Simulation summary

the gas-phase reaction Hf(OMe)4 → Hf(OMe)3 + OMe
functional: a collision-limit estimate on CCSD(T)//PBE0-D3(BJ)
remark: not checked against measurements
log10 of an upper bound on the high-pressure rate constant in s⁻¹ (200 °C): -33.7
log10 of an upper bound on the high-pressure rate constant in s⁻¹ (300 °C): -24.0
log10 of an upper bound on the high-pressure rate constant in s⁻¹ (400 °C): -17.2

the gas-phase reaction MgCl(SH) → MgCl + SH
functional: a collision-limit estimate on ωB97M-V//PBE0-D3(BJ)
remark: not checked against measurements
log10 of an upper bound on the high-pressure rate constant in s⁻¹ (200 °C): -22.2
log10 of an upper bound on the high-pressure rate constant in s⁻¹ (300 °C): -15.4
log10 of an upper bound on the high-pressure rate constant in s⁻¹ (400 °C): -10.6

gas-phase reaction SnMe3(hmds) → SnMe3 + hmds, hmds: bis(trimethylsilyl)amido
functional: a collision-limit estimate on ωB97M(2)//PBE0-D3(BJ)
remark: not checked against measurements
log10 of an upper bound on the high-pressure rate constant in s⁻¹ (200 °C): -18.4
log10 of an upper bound on the high-pressure rate constant in s⁻¹ (300 °C): -11.5
log10 of an upper bound on the high-pressure rate constant in s⁻¹ (400 °C): -6.7

gas-phase reaction GaH3 → GaH2 + H
functional: a collision-limit estimate on r2SCAN-D4//PBE0-D3(BJ)
remark: not checked against measurements
log10 of an upper bound on the high-pressure rate constant in s⁻¹ (200 °C): -19.2
log10 of an upper bound on the high-pressure rate constant in s⁻¹ (300 °C): -12.9
log10 of an upper bound on the high-pressure rate constant in s⁻¹ (400 °C): -8.4

gas-phase reaction Cu(acac)(NCMe) → Cu(acac) + MeCN, NCMe: acetonitrile, acac: acetylacetonato
functional: a collision-limit estimate on PBE0-D3(BJ)
remark: not checked against measurements
log10 of an upper bound on the high-pressure rate constant in s⁻¹ (200 °C): 3.2
log10 of an upper bound on the high-pressure rate constant in s⁻¹ (300 °C): 5.5
log10 of an upper bound on the high-pressure rate constant in s⁻¹ (400 °C): 7.1

gas-phase reaction Ga(acac) → Ga + acac, acac: acetylacetonato
functional: a collision-limit estimate on ωB97M(2)//PBE0-D3(BJ)
remark: not checked against measurements
log10 of an upper bound on the high-pressure rate constant in s⁻¹ (200 °C): -29.3
log10 of an upper bound on the high-pressure rate constant in s⁻¹ (300 °C): -21.2
log10 of an upper bound on the high-pressure rate constant in s⁻¹ (400 °C): -15.5

the gas-phase reaction Hf(NMe2)3(OMe) → Hf(NMe2)3 + OMe
functional: a collision-limit estimate on ωB97M(2)//PBE0-D3(BJ)
remark: not checked against measurements
log10 of an upper bound on the high-pressure rate constant in s⁻¹ (200 °C): -37.5
log10 of an upper bound on the high-pressure rate constant in s⁻¹ (300 °C): -27.7
log10 of an upper bound on the high-pressure rate constant in s⁻¹ (400 °C): -20.8

gas-phase reaction AlF3(py) → AlF3 + pyridine, py: pyridine
functional: a collision-limit estimate on ωB97M(2)//PBE0-D3(BJ)
remark: not checked against measurements
log10 of an upper bound on the high-pressure rate constant in s⁻¹ (200 °C): -1.9
log10 of an upper bound on the high-pressure rate constant in s⁻¹ (300 °C): 1.5
log10 of an upper bound on the high-pressure rate constant in s⁻¹ (400 °C): 3.9